Calculated properties

crystal & symmetry & case & functional & remark & result \\
\hline
Cs$_3$TaO$_4$ & #121 & - & DFT-PBEsol & - & electron effective mass 0.47 m_e \\
Ta3Nb8 & C2/m & - & HSE12 & - & N(E) within ~0.4 eV of E$_F$ 1.085 states/eV per atom \\
Ta$_3$VO$_{10}$ & #1 & - & vdW-DF & doubtful: it includes the strain energy of another functional's geometry & formation energy from the elements -3.0 eV per atom \\
Cs$_4$RuO$_4$ (010) & #12 & 9.9 Å film & DFT-r2SCAN & - & VBM depth below vacuum 3.0 eV \\